Simulation summary

With PET-OMat-S+D3(BJ) (machine-learned potential), we obtain for orthorhombic BiSbSe₃ (Pmn2₁) a ΔEf of -0.32 eV atom⁻¹.

With PET-OMat-S (machine-learned potential), we obtain for orthorhombic Mo₂AlRh (Pmm2) a ΔEf of -0.18 eV atom⁻¹.

Calculations on monoclinic ordered Ba₁.₅Sr₀.₅TeBr₂ (Pm) with HSE06+D3(BJ) yield a ΔEf of -2.37 eV atom⁻¹.

Calculations on Li2PbGeS3Se (Cm) with rVV10 (remark: doubtful: it includes the strain energy of another functional's geometry) yield a ΔEf of -0.89 eV atom⁻¹.

With vdW-DF, we obtain for monoclinic HfAg₂In (P2/m) a ΔEf of 0.05 eV atom⁻¹.

With r2SCAN+D3(BJ), we obtain for rhombohedral BaAl₂B₂O₇ (R32) (remark: doubtful: it includes the strain energy of another functional's geometry) a ΔEf of -3.07 eV atom⁻¹.

Calculations on TiCu2Al2 (I4/mmm) with DFT (PBEsol) yield a ΔEf of -0.16 eV atom⁻¹.

Calculations on tetragonal ScGa₂Al₃ (P4̄m2) with DFT (r2SCAN) yield a ΔEf of -0.24 eV atom⁻¹.

Calculations on cubic Pb₅Si₃ (P4̄3m) with hybrid DFT (HSE06) (remark: doubtful: it includes the strain energy of another functional's geometry) yield a ΔEf of 0.44 eV atom⁻¹.

Calculations on hexagonal SrPt₃Ag₂ (P6/mmm) with DFT (PBEsol) yield a ΔEf of -0.39 eV atom⁻¹.

Calculations on Cs2CaTeS (Ima2) with DFT (r2SCAN) yield a ΔEf of -1.59 eV atom⁻¹.

With optB88-vdW, we obtain for hexagonal TiAg₂ (P6/mmm) (remark: doubtful: it includes the strain energy of another functional's geometry) a ΔEf of 0.11 eV atom⁻¹.